Compound	Symmetry	Case	Method	Result
Y5Bi4Te	I4/m	-	G0W0@r²SCAN	τe at 2 eV (G₀W₀) 6.8 fs; electron IMFP at 2 eV (G0W0) 2.5 nm; electron IMFP at 5 eV (G0W0) 1.2 nm; τh at 2 eV (G₀W₀) 14.8 fs; G0W0 hole inelastic mean free path at 2 eV 5.2 nm
GaCuSr2	R3m, rhombohedral	-	G0W0@r²SCAN	τe at 2 eV (G₀W₀) 2.7 fs; electron IMFP at 2 eV (G0W0) 1.22 nm; electron IMFP at 5 eV (G0W0) 0.4 nm; τh at 2 eV (G₀W₀) 2.4 fs; G0W0 hole inelastic mean free path at 2 eV 1.3 nm
NiHf4P	P4/mcc, tetragonal	-	G0W0@r²SCAN	τe at 2 eV (G₀W₀) 4.9 fs; electron IMFP at 2 eV (G0W0) 1.8 nm; electron IMFP at 5 eV (G0W0) 0.5 nm; τh at 2 eV (G₀W₀) 4.3 fs; G0W0 hole inelastic mean free path at 2 eV 0.7 nm
Ta4CN	P-3m1	-	G0W0@r²SCAN	τe at 2 eV (G₀W₀) 10.3 fs; electron IMFP at 2 eV (G0W0) 5.3 nm; electron IMFP at 5 eV (G0W0) 0.7 nm; τh at 2 eV (G₀W₀) 14.9 fs; G0W0 hole inelastic mean free path at 2 eV 4.4 nm
GaRu3Sr2	R-3m, rhombohedral	start: r²SCAN	G0W0@r²SCAN	τe at 2 eV (G₀W₀) 5.0 fs; electron IMFP at 2 eV (G0W0) 2.5 nm; τh at 2 eV (G₀W₀) 2.6 fs; G0W0 hole inelastic mean free path at 2 eV 0.7 nm; electron IMFP at 5 eV (G0W0) 0.7 nm; single-shot GW IMFP of majority-spin electrons divided by that of minority-spin electrons at 2 eV 2.0
GaZr3C	Cmcm, orthorhombic	-	G0W0@r²SCAN	τe at 2 eV (G₀W₀) 5.4 fs; electron IMFP at 2 eV (G0W0) 1.87 nm; electron IMFP at 5 eV (G0W0) 0.4 nm; τh at 2 eV (G₀W₀) 3.9 fs; G0W0 hole inelastic mean free path at 2 eV 0.9 nm
TiZr2Mg2	I4/mmm, tetragonal	-	G0W0@r²SCAN	τe at 2 eV (G₀W₀) 4.9 fs; electron IMFP at 2 eV (G0W0) 2.0 nm; electron IMFP at 5 eV (G0W0) 0.5 nm; τh at 2 eV (G₀W₀) 3.0 fs; G0W0 hole inelastic mean free path at 2 eV 1.0 nm
SnZnY	P6_3/mmc, hexagonal	-	G0W0@r²SCAN	τe at 2 eV (G₀W₀) 13.3 fs; electron IMFP at 2 eV (G0W0) 5.0 nm; electron IMFP at 5 eV (G0W0) 1.0 nm; τh at 2 eV (G₀W₀) 13.3 fs; G0W0 hole inelastic mean free path at 2 eV 5.9 nm
Sc2SbS	R-3m, rhombohedral	-	G0W0@r²SCAN	τe at 2 eV (G₀W₀) 3.3 fs; electron IMFP at 2 eV (G0W0) 0.73 nm; electron IMFP at 5 eV (G0W0) 0.6 nm; τh at 2 eV (G₀W₀) 9.3 fs; G0W0 hole inelastic mean free path at 2 eV 5.8 nm
NbZr4C5	I4/mmm, tetragonal	-	G0W0@r²SCAN	τe at 2 eV (G₀W₀) 9.6 fs; electron IMFP at 2 eV (G0W0) 5.9 nm; electron IMFP at 5 eV (G0W0) 1.2 nm; τh at 2 eV (G₀W₀) 15.2 fs; G0W0 hole inelastic mean free path at 2 eV 8.8 nm
V5SiB2	I4/mcm, tetragonal	-	G0W0@r²SCAN	τe at 2 eV (G₀W₀) 7.9 fs; electron IMFP at 2 eV (G0W0) 1.3 nm; electron IMFP at 5 eV (G0W0) 0.3 nm; τh at 2 eV (G₀W₀) 6.5 fs; G0W0 hole inelastic mean free path at 2 eV 1.0 nm
Au3Pd4	C2/m, monoclinic	start: r²SCAN	G0W0@r²SCAN	τe at 2 eV (G₀W₀) 8.6 fs; electron IMFP at 2 eV (G0W0) 10.7 nm; τh at 2 eV (G₀W₀) 1.6 fs; G0W0 hole inelastic mean free path at 2 eV 0.4 nm; electron IMFP at 5 eV (G0W0) 3.1 nm